Calculated properties

1. AlCl₃ on F-passivated α-Al₂O₃(0001) with 5.1 terminal and 5.1 bridging F per nm², intact molecule, surface coverage 0.73 nm^-2: r²SCAN+rVV10 shortest adsorbate–surface Cl–Al distance 2.24 Å, shortest adsorbate–surface Al–F distance 1.78 Å, largest change in Al-Cl bond length on adsorption 0.260 Å
2. CH₃Cl* on Al-terminated Al₃Ta(110): rev-vdW-DF2 shortest Cl-Al distance (adsorbate Cl, surface Al) 2.76 Å, longest intra-adsorbate C-H bond length 1.10 Å, carbon–chlorine bond length in the adsorbate 1.81 Å
3. Al(CH3)2Cl2 adsorbed on Al/Ni-terminated NiAl(110): rev-vdW-DF2 shortest Cl-Al distance (adsorbate Cl, surface Al) 2.42 Å, aluminum–carbon bond length in the adsorbate 1.95 Å, aluminum–chlorine bond length in the adsorbate 2.32 Å
4. Cl atom adsorbed on bare RuAl(110), adsorbate loading of 1.00 per nm²: vdW-DF2 shortest adsorbate–surface Cl–Al distance 2.41 Å